DFT results

With rev-vdW-DF2//r2SCAN+rVV10, we obtain for the reaction 1/2 F2(g) → F(surface) on initially bare Si(111), with adatoms and rest atoms (2×2), after adsorbing 19.5 F per nm² (1.53 nm² cell) (remark: r2SCAN+rVV10 missed its lab check on metals; a rebuilt layer, which a real surface needn't reach) a mean reaction energy (from zero up to this coverage) of -4.16 eV and a mean reaction energy (from 15.6 per nm² up to this coverage) of -3.98 eV.